[HSE06] Pb2(C2O4)Cl2 [C2/m]: optical dielectric constant = 4.06, index of refraction (n) = 2.01, double refraction = 0.156, below-gap reflectance = 0.113, electronic polarisability = 19.9 Å³ per formula unit
[HSE06] NaYP2S6 [P-1]: optical dielectric constant = 4.70, index of refraction (n) = 2.17, double refraction = 0.192, below-gap reflectance = 0.136, electronic polarisability = 29.9 Å³ per formula unit
[HSE06] ZnSiO3 [Ibam]: optical dielectric constant = 2.69, index of refraction (n) = 1.64, double refraction = 0.079, below-gap reflectance = 0.059, electronic polarisability = 5.32 Å³ per formula unit [measured: ZnSiO3 (amorphous): refractive index 1.65 (at 589 nm)]
[HSE06] La5Gd3O12 [P1]: optical dielectric constant = 3.74, index of refraction (n) = 1.93, double refraction = 0.003, below-gap reflectance = 0.101, electronic polarisability = 39.6 Å³ per formula unit
[HSE06] Na2BeGeO4 [P21/c]: optical dielectric constant = 2.62, index of refraction (n) = 1.62, double refraction = 0.012, below-gap reflectance = 0.056, electronic polarisability = 7.63 Å³ per formula unit
[HSE06] RbLu(SO4)2 [P2/c]: optical dielectric constant = 2.51, index of refraction (n) = 1.58, double refraction = 0.068, below-gap reflectance = 0.051, electronic polarisability = 13.5 Å³ per formula unit
[HSE06] Al17O21N3 [P1]: optical dielectric constant = 3.15, index of refraction (n) = 1.77, double refraction = 0.015, below-gap reflectance = 0.078, electronic polarisability = 37.4 Å³ per formula unit
[r²SCAN and HSE06] AgGeTeO6 [C2/c]: optical dielectric constant = 4.91, lattice contribution to the permittivity ε_latt = 5.78, index of refraction (n) = 2.22, double refraction = 0.228, below-gap reflectance = 0.143, electronic polarisability = 14.5 Å³ per formula unit
[r²SCAN+U] La2MgNiO6 [R-3]: optical dielectric constant = 6.00, lattice contribution to the permittivity ε_latt = 17.2, index of refraction (n) = 2.45, double refraction = 0.023, below-gap reflectance = 0.177, electronic polarisability = 17.0 Å³ per formula unit
[r²SCAN] InAlWO6 [P-31c]: optical dielectric constant = 4.60, lattice contribution to the permittivity ε_latt = 17.5, index of refraction (n) = 2.14, double refraction = 0.110, below-gap reflectance = 0.132, electronic polarisability = 12.9 Å³ per formula unit
[r²SCAN] BaEr2S4 [Pnma]: optical dielectric constant = 5.49, lattice contribution to the permittivity ε_latt = 8.79, index of refraction (n) = 2.34, double refraction = 0.065, below-gap reflectance = 0.161, electronic polarisability = 25.2 Å³ per formula unit
[r²SCAN] Ca(HF2)2 [Fddd]: optical dielectric constant = 2.00, lattice contribution to the permittivity ε_latt = 8.04, index of refraction (n) = 1.42, double refraction = 0.069, below-gap reflectance = 0.030, electronic polarisability = 4.41 Å³ per formula unit
[r²SCAN] NdHO [P4/nmm]: optical dielectric constant = 4.59, lattice contribution to the permittivity ε_latt = 11.0, index of refraction (n) = 2.14, double refraction = 0.036, below-gap reflectance = 0.132, electronic polarisability = 5.65 Å³ per formula unit
[r²SCAN] Na2Sm2Ti3O10 [I4/mmm] (remark: has imaginary modes): optical dielectric constant = 4.60, index of refraction (n) = 2.15, double refraction = 0.154, below-gap reflectance = 0.133, electronic polarisability = 26.7 Å³ per formula unit, highest infrared-active longitudinal optical mode frequency = 910 cm^-1
[r²SCAN and r²SCAN+rVV10] NaNdSe2 [R-3m]: optical dielectric constant = 5.64, lattice contribution to the permittivity ε_latt = 8.55, index of refraction (n) = 2.38, double refraction = 0.307, below-gap reflectance = 0.166, electronic polarisability = 15.6 Å³ per formula unit
[r²SCAN] MgBe2Se3 [Cc]: optical dielectric constant = 5.15, lattice contribution to the permittivity ε_latt = 2.57, index of refraction (n) = 2.27, double refraction = 0.007, below-gap reflectance = 0.151, electronic polarisability = 16.6 Å³ per formula unit